DFT results

Compound  Space group  Method  Result
rock-salt InSe  Fm-3m  r2SCAN  interband contribution to ε$_2$ at 3 eV 18; interband contribution to ε$_2$ at 5 eV 7.2
V4Ni5Rh4  I4/m  r2SCAN  interband contribution to ε$_2$ at 0.5 eV 92; interband contribution to ε$_2$ at 0.75 eV 72; interband contribution to ε$_2$ at 1 eV 57; interband contribution to ε$_2$ at 1.25 eV 50; interband contribution to ε$_2$ at 1.5 eV 49; interband contribution to ε$_2$ at 2 eV 47
CaSn$_5$  P6/mmm, no. 191  r2SCAN  interband contribution to ε$_2$ at 3 eV 9.3; interband contribution to ε$_2$ at 5 eV 3.5
YPt$_4$Sn$_{12}$  Im$\bar{3}$, no. 204  r2SCAN  interband contribution to ε$_2$ at 0.5 eV 106; interband contribution to ε$_2$ at 0.75 eV 67; interband contribution to ε$_2$ at 1 eV 49; interband contribution to ε$_2$ at 1.25 eV 33; interband contribution to ε$_2$ at 1.5 eV 27; interband contribution to ε$_2$ at 2 eV 24
Gd$_2$AuAl$_6$Si$_4$  R$\bar{3}$m, no. 166  r2SCAN  interband contribution to ε$_2$ at 3 eV 18; interband contribution to ε$_2$ at 5 eV 10
HfNi$_4$Si$_2$  P4$_2$/mnm, no. 136  r2SCAN  interband contribution to ε$_2$ at 0.5 eV 122; interband contribution to ε$_2$ at 0.75 eV 57; interband contribution to ε$_2$ at 1 eV 29; interband contribution to ε$_2$ at 1.25 eV 28; interband contribution to ε$_2$ at 1.5 eV 30; interband contribution to ε$_2$ at 2 eV 16
BaCa$_2$Au$_2$  I4/mmm, no. 139  r2SCAN  interband contribution to ε$_2$ at 3 eV 1.2; interband contribution to ε$_2$ at 5 eV 7.2
YbTaH$_7$  P2$_1$/m, no. 11  r2SCAN  interband contribution to ε$_2$ at 0.5 eV 9.4; interband contribution to ε$_2$ at 0.75 eV 13; interband contribution to ε$_2$ at 1 eV 5.4; interband contribution to ε$_2$ at 1.25 eV 1.4; interband contribution to ε$_2$ at 1.5 eV 0.54; interband contribution to ε$_2$ at 2 eV 1.8
CaNi$_2$In$_2$  C2/m, no. 12  r2SCAN  interband contribution to ε$_2$ at 3 eV 9.4; interband contribution to ε$_2$ at 5 eV 5.8
Sc$_5$RhIr$_4$  P4/mmm, no. 123  r2SCAN  interband contribution to ε$_2$ at 3 eV 6.2; interband contribution to ε$_2$ at 5 eV 20
A15 Cr$_3$Si  -  r2SCAN  interband contribution to ε$_2$ at 3 eV 24; interband contribution to ε$_2$ at 5 eV 10
AuIn  Cmcm, no. 63  r2SCAN  interband contribution to ε$_2$ at 0.5 eV 44; interband contribution to ε$_2$ at 0.75 eV 50; interband contribution to ε$_2$ at 1 eV 64; interband contribution to ε$_2$ at 1.25 eV 46; interband contribution to ε$_2$ at 1.5 eV 34; interband contribution to ε$_2$ at 2 eV 23
ScAgZn$_4$  P6/mmm, no. 191  r2SCAN  interband contribution to ε$_2$ at 3 eV 13; interband contribution to ε$_2$ at 5 eV 6.0
ZrMoCr$_4$  F$\bar{4}$3m, no. 216  r2SCAN  interband contribution to ε$_2$ at 3 eV 24; interband contribution to ε$_2$ at 5 eV 13
Ba$_3$Rh$_3$Sn  Cmcm, no. 63  r2SCAN  interband contribution to ε$_2$ at 0.5 eV 37; interband contribution to ε$_2$ at 0.75 eV 31; interband contribution to ε$_2$ at 1 eV 22; interband contribution to ε$_2$ at 1.25 eV 21; interband contribution to ε$_2$ at 1.5 eV 22; interband contribution to ε$_2$ at 2 eV 16
SrGaBi$_2$  P4/nmm, no. 129  r²SCAN+rVV10  interband contribution to ε$_2$ at 3 eV 16; interband contribution to ε$_2$ at 5 eV 7.5
Pd$_5$Pt$_4$Ge$_4$  I4/m, no. 87  r2SCAN  interband contribution to ε$_2$ at 3 eV 11; interband contribution to ε$_2$ at 5 eV 7.5
CaLa$_2$Pt  Cmcm, no. 63  r2SCAN  interband contribution to ε$_2$ at 0.5 eV 83; interband contribution to ε$_2$ at 0.75 eV 48; interband contribution to ε$_2$ at 1 eV 40; interband contribution to ε$_2$ at 1.25 eV 33; interband contribution to ε$_2$ at 1.5 eV 25; interband contribution to ε$_2$ at 2 eV 15
La$_2$IrGa$_3$  Cm, no. 8  r2SCAN  interband contribution to ε$_2$ at 3 eV 13; interband contribution to ε$_2$ at 5 eV 8.7
PdAsS  Pca2$_1$, no. 29  r2SCAN  interband contribution to ε$_2$ at 3 eV 16; interband contribution to ε$_2$ at 5 eV 6.0
MgMoRh$_2$  P4/mmm, no. 123  r2SCAN  interband contribution to ε$_2$ at 0.5 eV 24; interband contribution to ε$_2$ at 0.75 eV 29; interband contribution to ε$_2$ at 1 eV 37; interband contribution to ε$_2$ at 1.25 eV 43; interband contribution to ε$_2$ at 1.5 eV 38; interband contribution to ε$_2$ at 2 eV 28
RuGe  Pnma, no. 62  r2SCAN  interband contribution to ε$_2$ at 0.5 eV 22; interband contribution to ε$_2$ at 0.75 eV 16; interband contribution to ε$_2$ at 1 eV 19; interband contribution to ε$_2$ at 1.25 eV 22; interband contribution to ε$_2$ at 1.5 eV 21; interband contribution to ε$_2$ at 2 eV 19
Au$_2$Zn$_8$In  C2/m, no. 12  r2SCAN  interband contribution to ε$_2$ at 3 eV 10; interband contribution to ε$_2$ at 5 eV 2.4
MgZrInGa  Pmmm, no. 47  r2SCAN  interband contribution to ε$_2$ at 3 eV 16; interband contribution to ε$_2$ at 5 eV 12
Ca$_2$HgSb  Amm2, no. 38  r²SCAN+rVV10  interband contribution to ε$_2$ at 3 eV 13; interband contribution to ε$_2$ at 5 eV 6.1
Mg$_6$PdPt$_2$  P$\bar{3}$m1, no. 164  r2SCAN  interband contribution to ε$_2$ at 0.5 eV 77; interband contribution to ε$_2$ at 0.75 eV 49; interband contribution to ε$_2$ at 1 eV 26; interband contribution to ε$_2$ at 1.25 eV 14; interband contribution to ε$_2$ at 1.5 eV 11; interband contribution to ε$_2$ at 2 eV 8.6
IrGe$_4$  Ccce, no. 68  r2SCAN  interband contribution to ε$_2$ at 3 eV 23; interband contribution to ε$_2$ at 5 eV 14
LaPd2Al4Si  P4/nmm  r2SCAN  interband contribution to ε$_2$ at 3 eV 13; interband contribution to ε$_2$ at 5 eV 7.7
Pd$_4$Cu$_3$In  P4/mmm, no. 123  r2SCAN  interband contribution to ε$_2$ at 3 eV 9.2; interband contribution to ε$_2$ at 5 eV 5.4
ScPd$_2$Zn  Fm$\bar{3}$m, no. 225  r2SCAN  interband contribution to ε$_2$ at 0.5 eV 30; interband contribution to ε$_2$ at 0.75 eV 16; interband contribution to ε$_2$ at 1 eV 13; interband contribution to ε$_2$ at 1.25 eV 6.3; interband contribution to ε$_2$ at 1.5 eV 4.2; interband contribution to ε$_2$ at 2 eV 7.0
Sc2MgSn3  C2/c  r2SCAN  interband contribution to ε$_2$ at 3 eV 16; interband contribution to ε$_2$ at 5 eV 8.4
Sr$_2$ZnSbO$_6$  I4/m, no. 87  r2SCAN  interband contribution to ε$_2$ at 3 eV 0.04; interband contribution to ε$_2$ at 5 eV 0.97